Computed values

crystal  symmetry  theory  remark  formation energy [eV/atom]
Co$_4$Fe$_3$Mn$_5$Si$_4$  P$\bar{4}$3m, #215  GGA-PBEsol  doubtful  -0.45
Ga$_4$Ni$_4$Ru$_3$FeMn$_4$  P$\bar{4}$3m, #215  GGA-PBEsol  -  -0.20
Ir$_3$Mg$_2$Sb  P$\bar{3}$m1, #164  MS0  doubtful: it includes the strain energy of another functional's geometry  -0.29
K3RbAl4As4O2  P1  GGA-PBEsol  -  -1.15
La6InPb2  P-62m  GGA-PBEsol  -  -0.45
Sr4In2Au6Sn3Ge5  Fmm2  GGA-PBEsol  -  -0.52
Ir$_2$YP$_2$  P4/nmm, #129  r2SCAN+D3(BJ)-ATM  -  -1.13
InAu$_4$Sc$_2$Mg  R$\bar{3}$m, #166  HSE  doubtful: it includes the strain energy of another functional's geometry  -0.73
FeTiP  P$\bar{6}$2m, #189  r²SCAN  -  -0.93
Ir$_2$CoFe$_{13}$  P4/mmm, #123  r²SCAN  -  -0.12
Na4Li4HfSnO8  P-1  mBEEF  doubtful: it includes the strain energy of another functional's geometry  -2.29
IrRu$_5$Ti$_6$  Immm, #71  r²SCAN  -  -0.87
ordered Nb$_3$Te$_{0.5}$Se$_{0.5}$  Pm$\bar{3}$, #200  rSCAN  doubtful: it includes the strain energy of another functional's geometry  -0.23
SnIrBaGe  P4/nmm, #129  r2SCAN+D3(BJ)  -  -0.60
PtTa  Cmcm, #63  r²SCAN  -  -0.60
RuNb$_5$  Cmmm, #65  LAK  doubtful: it includes the strain energy of another functional's geometry  -0.13